With r²SCAN+rVV10, we obtain for monoclinic (P21/c) HfO2 with uncompensated vacancies on 3.12% of the O sites (clamped to the polar phase's (001) plane at +2% biaxial strain, in its own lowest orientation, Hf32O62 cell) a cell volume per cation of 34.35 Å³ and a σ∥ (mean in-plane stress, tensile positive) of 0.1 GPa.